Mg₅HgSSe₅ (R3) by M05-2X → calculated band gap 5.13 eV
Sr₄CaTe₅ (R3̄m) by PBEsol → formation energy -1.71 eV/atom
C₂₀H₁₈F₂N₂O₄ (P1̄) by HISS → calculated band gap 2.51 eV
BiZnPTe (R3̄m) by LDA → calculated band gap 0.51 eV
Al₂O₃ (Pnma) by HSE06 → calculated band gap 5.29 eV; vs experimental value: Al2O3 (phase not stated): band gap 8.85 eV (perpendicular orientation)
Fe₅CoPt₆ (Immm) by r²SCAN → net magnetic moment 1.69 μB/atom
2H-MoSSe (P6₃mc) by r2SCAN+rVV10 → formation energy -0.63 eV/atom
Sn₂Ge₅Te₇ (R3̄m), [0001] axis strained uniaxially by +2% by r²SCAN → mean transverse strain -0.622 %
CrGaB2O6 (R-3), +2.25% uniaxial strain along [0001], other dimensions held by AK13 → largest spin moment on one atom 2.969 μB
AgCNSe (Pnnm), biaxially strained by -1.2% in the (010) plane by PBEsol → hole mass (harmonic mean over directions) 0.598 m_e, energy relative to the unstrained cell 0.855 meV/atom, mean in-plane stress, positive in tension -0.433 GPa
CaAg2 (Imma), +1% biaxial strain in the (001) plane by PBEsol → energy relative to the unstrained cell 0.832 meV/atom, mean in-plane stress, positive in tension 0.612 GPa
MgNiC₂O₆ (R3̄) by BLYP → largest spin moment on one atom 1.598 μB